Calculated properties

When the reaction [C2H2O2]H* + RuO4 → [C2H2O2]ORuO2(OH)* at a full inhibitor layer of acetic acid (bound by AcOH → C2H3O2* + ½ H2; 7.6 per nm²) on clean ruthenium (0001) surface (cell footprint 1.57 nm², gas pressure set to 10 Pa) is calculated with transition-state theory on optB88-vdW//r²SCAN+rVV10 (remark: not checked against measurements; each molecule is taken to wait as the bound ion; from a constrained structure, not a true saddle; with estimated vibrations), the log10 of the back-reaction rate constant in s⁻¹ at 250 °C is 1.5.
We ran transition-state theory on rev-vdW-DF2//r²SCAN+rVV10 on the reaction O-H* + SiH3Me → O-SiH2Me* + H2 (SiH3Me = methylsilane) on amorphous Al2O3 with 7.2 OH per nm² (1.11 nm² cell, gas at 10 Pa) (remark: this method missed its lab check on sticking probabilities; a higher saddle may lie on the way; one patch of a glass that a learned potential made; other bonds change too; the slab has a lower form) and found that its log10 of the back-reaction rate constant in s⁻¹ at 250 °C is 0.0 and its log10 of the reactive sticking coefficient at 250 °C is -8.5.
When the reaction O-H* + HfCp(NMe2)3 → O-Hf(C5H5)(NMe2)2* + HNMe2 (HfCp(NMe2)3 = (cyclopentadienyl)tris(dimethylamido)hafnium) at a full inhibitor layer of acetic acid (bound by AcOH + OH* → C2H3O2* + H2O; 6.7 per nm²), less one molecule per cell, on amorphous HfO2 with 6.7 OH per nm² (1.19 nm² cell, gas at 10 Pa) is calculated with transition-state theory on rev-vdW-DF2//r²SCAN+rVV10 (remark: not checked against measurements; a surface atom is drawn up, over an unknown barrier; from a constrained structure, not a true saddle; one patch of a glass that a learned potential made; other bonds change too; the top may be a constrained point on the way into the layer; with estimated vibrations), the log10 of the back-reaction rate constant in s⁻¹ at 250 °C is -8.7.
When the reaction Hf(NMe2)4 → C8H23HfN4* + H* (by C-H scission; Hf(NMe2)4 = tetrakis(dimethylamido)hafnium) at a full inhibitor layer of hexafluoroacetylacetone (enol) (bound by Hhfac → C5HO2F6* + ½ H2; 2.7 per nm²), less one molecule per cell, on clean copper (111) surface (cell footprint 1.48 nm², gas pressure set to 10 Pa) is calculated with transition-state theory on r²SCAN+rVV10 (remark: not checked against measurements; a product has no bond to the surface, and might desorb; an unconfirmed saddle; the inhibitors move aside, over an unknown barrier; with estimated vibrations), the log10 of the back-reaction rate constant in s⁻¹ at 250 °C is 10.7.
When the reaction HfCl4 → HfCl3* + Cl* at a full inhibitor layer of trimethoxy(propyl)silane (bound by Si(nPr)(OMe)3 → SiC5H13O2* + CH3O*; 1.3 per nm²) on bare TiSi₂(001) in the C54 phase (cell footprint 1.57 nm², gas pressure set to 10 Pa) is calculated with transition-state theory on r²SCAN+rVV10 (remark: not checked against measurements; from a constrained structure, not a true saddle; the inhibitors move aside, over an unknown barrier; the slab has a lower form; with estimated vibrations), the log10 of the back-reaction rate constant in s⁻¹ at 250 °C is 9.5 and the log10 of the reactive sticking coefficient at 250 °C is 0.0.
We ran transition-state theory on r²SCAN+rVV10 on the reaction HfCp2Cl2 → HfC10H8Cl* + H* + H* + Cl* (in which further bonds part too; HfCp2Cl2 = dichlorobis(cyclopentadienyl)hafnium) on clean tungsten (110) surface (cell footprint 1.13 nm², gas pressure set to 10 Pa) (remark: this method missed its lab check on sticking probabilities; other bonds change too; the saddle covers only part of the step; the saddle may be that of another motion; with estimated vibrations) and found that its log10 of the back-reaction rate constant in s⁻¹ at 250 °C is -23.2 and its log10 of the reactive sticking coefficient at 250 °C is 0.0.
When the reaction MoCl5 → MoCl4* + Cl* at a full inhibitor layer of pyrrole (bound by pyrrole → C4H4N* + ½ H2; 3.9 per nm²), less one molecule per cell, on clean TiN(100) surface (cell footprint 1.78 nm², gas pressure set to 10 Pa) is calculated with transition-state theory on optB88-vdW//r²SCAN+rVV10 (remark: not checked against measurements; from a constrained structure, not a true saddle; the inhibitors move aside, over an unknown barrier; with estimated vibrations), the log10 of the back-reaction rate constant in s⁻¹ at 400 °C is 10.5 and the log10 of the forward rate per site in s⁻¹ at 400 °C, ignoring the reverse reaction is 4.1.
We ran transition-state theory on rev-vdW-DF2//r²SCAN+rVV10 on the reaction [C4H9S]* + MoO2Cl2 → Cl* + [C4H9S]MoO2Cl at a full inhibitor layer of butanethiol (bound by BuSH + OH* → C4H9S* + H2O; 4.1 per nm²), less one molecule per cell, on amorphous WO₃ with 4.1 OH/nm² (model of the native oxide on W) (cell footprint 1.46 nm², gas pressure set to 10 Pa) (remark: not checked against measurements; from a constrained structure, not a true saddle; in the adsorbed product the ligand only bridges to the surface; one patch of a glass that a learned potential made; other bonds change too; with estimated vibrations) and found that its log10 of the back-reaction rate constant in s⁻¹ at 400 °C is 10.4.